Computed values

Cs4Cl3Br [No. 221], neutral Br-on-Cl antisite (Br_Cl), 32-atom supercell by DSH → calculated largest energy gap near the Fermi level 8.093 eV, calculated energy separation between the highest filled and lowest empty states 8.093 eV
Ba2ZnGa3Al4 [No. 21], substitutional Li on the Ga site (Li_Ga) (5-fold site), substituted fraction x = 1/9 by DFT (r2SCAN) → unit cell dimension a 6.368 Å, length of lattice vector b 6.369 Å, unit-cell edge length c 11.21 Å, ⟨d⟩ from the doped site to its 5 NNs 2.761 Å, change in average atomic volume 0.971 %
antifluorite magnesium methanide, substitutional Mn on the Mg site (Mn_Mg), substituted fraction x = 1/32 by DFT-PBEsol → energy of substitution 1.04 eV
Au5Ag6Sn [No. 71], neutral Au-on-Ag antisite (Au_Ag) (next to 4 Ag, 6 Au and 2 Sn), 36-atom supercell, referenced to the pure elements by DFT (LDA) (remark: doubtful: it includes the strain energy of another functional's geometry) → ΔE_f -0.02 eV
molybdenum monophosphide [No. 156], substitutional As on the Mo site (As_Mo), substituted fraction x = 1/18 by r²SCAN+SOC → density of states within about 0.4 eV of the Fermi energy 0.395 states/eV per atom
Mg4LaIr2 [P42/mnm], (001) surface, 10.0 Å film by r²SCAN+rVV10 → work function φ 3.67 eV
Y3GeTe2 [No. 71], neutral vacant Te site (Va_Te), 30-atom supercell by hybrid DFT (HSE06) → density of states within about 0.4 eV of the Fermi energy 0.311 states/eV per atom
Sn2AgAu3In2Bi2 [P3m1] by PET-MAD-S 1.6 (machine-learned potential) → maximum zone-centre phonon frequency ω_max of the modelled cell 163.8 1/cm
NaInGe [No. 216], neutral vacant In site (Va_In), 24-atom supercell by DFT-PBEsol → density of states within about 0.4 eV of the Fermi energy 0.275 states/eV per atom
Co2PdPtNi8 [C2/m] by DFT-PBEsol → density of states within about 0.4 eV of the Fermi energy 1.374 states/eV per atom, electron spin polarization in an energy window around E_F -66.32 %, Voigt–Reuss–Hill shear modulus 110.0 GPa, Young's modulus (Voigt–Reuss–Hill average) 284.9 GPa, maximum zone-centre phonon frequency ω_max of the modelled cell 294.0 1/cm, maximum spin magnetic moment on a single atom 1.807 μB
GdBi [Fm-3m], (001) surface, 12.6 Å film by DFT (r2SCAN) (remark: doubtful: it includes the strain energy of another functional's geometry) → surface energy 0.52 J m-2
Mg2ZnSi(010) slab [No. 38], film 11.7 angstroms in thickness by MS-PBEl → work function φ 3.87 eV
Bi4YIn3O12 [P1] by rSCAN → calculated E_gap 3.41 eV
TaZrS4 [No. 10] by r²SCAN+D3(BJ) → density of states within about 0.4 eV of the Fermi energy 0.376 states/eV per atom
Ir3Pt(11-20) slab [No. 166], film 4.1 angstroms in thickness by DFT-PBEsol → density of states within about 0.2 eV of the Fermi energy 2.086 states/eV per atom
Pd3CuAgSb [Pm] by hybrid DFT (HSE06) → volume per atom 15.8 Å³/atom
Sc2RuSn [No. 123] by MACE-MPA-0 (machine-learned potential) → Voigt–Reuss–Hill shear modulus 36.98 GPa, Young's modulus (Voigt–Reuss–Hill average) 95.63 GPa, elastic stiffness coefficient c11 169.1 GPa, elastic stiffness coefficient c12 34.46 GPa, elastic stiffness coefficient c13 62.15 GPa, elastic stiffness coefficient c33 76.65 GPa
AgGaTe2 [P21/c], (100) surface, 7.6 Å film by r²SCAN+rVV10 → E_vac − E_VBM 5.23 eV
Ag2TeS2Se [No. 9], neutral vacant Ag site (Va_Ag) (next to 3 S and 1 Se), 48-atom supercell by hybrid DFT (HSE06) → calculated largest energy gap near the Fermi level 2.116 eV, calculated energy separation between the highest filled and lowest empty states 0.000 eV
MoSn5 [I4/mcm] by PET-OMat-S (machine-learned potential) → bulk elastic modulus 74 GPa
SmTlS2(11-20) slab [No. 166], film 4.1 angstroms in thickness by DFT (r2SCAN) → E_vac − E_VBM 5.05 eV
BiSb2GaTe6 [No. 8], neutral vacant Sb site (Va_Sb) (site 2 of 2), 30-atom supercell, referenced to the pure elements by DFT (LDA) (remark: doubtful: it includes the strain energy of another functional's geometry) → ΔE_f 1.89 eV
V3Ru4Zn(11-20) slab [No. 166], film 6.3 angstroms in thickness by DFT-PBEsol → density of states within about 0.2 eV of the Fermi energy 0.891 states/eV per atom
IrRh2Pt [No. 166] by PET-OMat-S (machine-learned potential) → volume per atom 14.5 Å³/atom